Task: estimate the r2SCAN on PBEsol geometries result for Ni72Al18N10 (amorphous) (melt-quenched, ferromagnetic initial moments) (remark: this functional tends to overestimate metals' moments; a learned potential made the glass).
Answer: DOS at the Fermi level 0.72 states/(eV atom)

Q: What does r2SCAN on PBEsol geometries give for randomly distributed Ru_Al substitutional defects in RuAl (space group Pm-3m) (24% of Al sites or 11.8 defects per 100 total sites, initial magnetic moments parallel) (remark: this functional tends to overestimate metals' moments)?
A: The N(EF) is 0.52 states/(eV atom).

Q: What does RPBE on rescaled r2SCAN geometries give for a free-standing (10-11) slab, 1.11 nm thick, of Ti (space group P63/mmc) (10-atomic-layer slab, Ti-terminated on both sides with an unrelaxed first interlayer spacing of 0.37 Å) (remark: functionals differ widely on its moments)?
A: The N(EF) is 1.17 states/(eV atom).

Q: What does r2SCAN give for a free-standing (11-20) slab, 1.13 nm thick, of MoP (space group P-6m2) (slab of 7 atomic layers, ordered N adlayer (5.6 atoms/nm²) on the top surface) (remark: magnetic here, unlike the bulk, perhaps spuriously; functionals differ widely on its moments)?
A: The DOS at EF per conductor atom is 0.517 states/(eV atom).